DFT results

With HSE06 on r²SCAN geometries, we obtain for an O atom (bonded to 1 In, 1 Ga and 1 Zn at 1.89 to 2.02 Å) in amorphous InGaZnO₄ (no defects, quench #7) (remark: such values missed their lab check; a learned potential made the glass) a quadrupole coupling C_Q of ¹⁷O of 5.13 MHz. Calculations on an O atom (bonded to 2 In and 1 Ga; 2.92 Å from the defect) at interstitial H (charge -1; as a hydroxyl; nearest metals In at 2.5 Å, In at 2.7 Å, In at 2.7 Å, In at 2.7 Å and In at 2.8 Å) in amorphous In-Ga oxide (In:Ga = 3:1) with HSE06 on r²SCAN geometries (remark: such values missed their lab check; a learned potential made the glass; it may ionize in a larger cell; metals trap two of the electrons, and in HSE06 such forms are almost never as stable as charge +1) yield a quadrupole coupling C_Q of ¹⁷O of 5.39 MHz. With r2SCAN meta-GGA, we obtain for an O atom (bonded to 3 In at 2.00 to 2.10 Å) in amorphous In-Ga-Zn-O (In:Ga:Zn = 2:2:1) (no defects, quench #1) (remark: such values missed their lab check; a learned potential made the glass) a quadrupole coupling C_Q of ¹⁷O of 4.46 MHz and a field-gradient asymmetry η of 0.58. With LAK on r²SCAN geometries, we obtain for an O atom (bonded to 4 In; 2.86 Å from the defect) at an O vacancy holding two H (charge +2; as one H on metal and a hydroxyl; the missing O was bonded to 2 In and 2 Zn; nearest metals Zn at 1.9 Å, In at 2.2 Å, In at 2.2 Å, Zn at 2.6 Å and Zn at 3.5 Å) in amorphous In-Ga-Zn oxide (In:Ga:Zn = 2:1:1) (remark: such values missed their lab check; a learned potential made the glass; the sign means little, as η is near 1) a quadrupole coupling C_Q of ¹⁷O of 1.98 MHz.